DFT results

PET-OMAD-S (machine-learned potential) run on Bi3ScSe6 (P21/m) finished: shear modulus (Hill average) = 12.70 GPa, Young's modulus (Hill average) = 34.27 GPa, Poisson's ratio (Hill average) = 0.349, longitudinal speed of sound in a polycrystal = 2.771 km/s, transverse speed of sound in a polycrystal = 1.335 km/s, elastic Debye temperature = 149.5 K
r²SCAN run on S5Sc5Si (C2/m) finished: volume = 19.8 Å³/atom
SCAN+rVV10 run on Cl2HTl (P21/m), 2D sheet, 2 ML finished: ionization energy = 7.12 eV
r2SCAN+rVV10 run on MoNbS4, 2D sheet, +4% in-plane biaxial strain finished: density of states within about 0.4 eV of the Fermi level = 0.457 states/eV per atom
r²SCAN run on BaAu2 (I41/amd) finished: formation energy = -0.80 eV/atom
HISS run on Ga3BN3P (P3m1), neutral Ga vacancy (site 3 of 3), 32-atom cell (remark: doubtful: the moment doesn't fit the electron count, so bands are partly filled on this k-mesh) finished: theoretical widest gap near the Fermi level = 0.663 eV, theoretical gap between filled and empty levels = 0.000 eV, net spin moment of the cell = 2 μB, largest spin moment on one atom = 0.568 μB
HISS run on Ti3Mo3Al2 (R32), (10-10) surface, 6.1 Å film (remark: doubtful: it includes the strain energy of another functional's geometry) finished: surface energy = 2.50 J/m2
mBEEF run on Al3RuSc2 (P63/mmc) (remark: doubtful: it includes the strain energy of another functional's geometry) finished: formation energy = -0.70 eV/atom
r²SCAN run on AgPt2(11-20) slab (P-3m1), 12.4-Å-thick slab finished: density of states within about 0.2 eV of the Fermi level = 1.045 states/eV per atom
r²SCAN run on copper niobate (CuNb2O6) (P-1), Ag replacing Cu (Ag_Cu), 1/4 substitution (remark: not the ground state) finished: substitution energy = 1.14 eV
PBEsol run on RhCoAl2 (Fm-3m), neutral Rh-on-Al antisite, 32-atom cell, from the pure elements finished: formation energy = 2.52 eV
PBEsol run on ordered Mo0.5W0.5Pd2 (Pmmn) finished: volume = 14.6 Å³/atom
HISS run on Fr2Ni3S4(1 1 0) slab (Fmmm), 7.6-Å-thick slab finished: theoretical band gap = 0.72 eV
LDA run on Ti2PS2 (R-3m) finished: density of states within about 0.2 eV of the Fermi level = 0.486 states/eV per atom
DSH run on Cl2Ni3O10Se4 (C2/m) (remark: not the ground state) finished: theoretical widest gap near the Fermi level = 6.018 eV, theoretical gap between filled and empty levels = 6.018 eV, largest spin moment on one atom = 1.851 μB
AM05 run on pyrite-type ruthenium diselenide(0 0 1) slab, 6.0-Å-thick slab (remark: doubtful: it includes the strain energy of another functional's geometry) finished: surface energy = 1.09 J/m2
SevenNet-0 (machine-learned potential) run on BCo6Sn2(1 1 1) slab (Fm-3m), 12.9-Å-thick slab finished: surface energy = 1.38 J/m2
M06-2X run on magnesium orthotitanate (Mg2TiO4) (P4122), Fe replacing Ti (Fe_Ti), 1/4 substitution finished: theoretical gap between filled and empty levels = 5.727 eV, net spin moment of the cell = 2 μB, largest spin moment on one atom = 2.333 μB
AM05 run on chalcopyrite copper gallium sulfide (I-42d), Sb replacing S (Sb_S), 1/16 substitution (remark: doubtful: it includes the strain energy of another functional's geometry) finished: substitution energy = 2.29 eV
r²SCAN run on BMgPtRh2 (P4/mmm), Ga replacing B (Ga_B), 1/8 substitution (remark: doubtful: a label or description may not fit the structure that was computed) finished: mean distance from the doped site to its 6 nearest neighbours = 2.484 Å
r²SCAN run on scheelite-type calcium molybdate, K replacing Ca (K_Ca), 1/4 substitution finished: net spin moment of the cell = 1 μB, largest spin moment on one atom = 0.132 μB
PBEsol+SOC run on AlCa6Mg5 (C2/m) finished: density of states within about 0.4 eV of the Fermi level = 0.746 states/eV per atom
rVV10 run on GeMnSe4 (P2/m), 2D sheet, 1 layer thick finished: theoretical band gap = 0.00 eV
r2SCAN+SOC run on Mg2Au4CuSn (R-3m), neutral Mg vacancy, 32-atom cell finished: density of states within about 0.4 eV of the Fermi level = 0.291 states/eV per atom